Calculated properties

We ran vdW-DF2 on SnHgCuAgS4 (No. 82) and found that its formation energy is -0.34 eV per atom.
When SnTiBa2O6 (No. 225) is calculated with r²SCAN, the lowest optical phonon at the zone centre (negative if imaginary) is 126.4 cm⁻¹, the mean lattice thermal conductivity at 300 K is 8.293 W/(m K) and the mean lattice thermal conductivity at 300 K with a single isotope of each element is 8.371 W/(m K).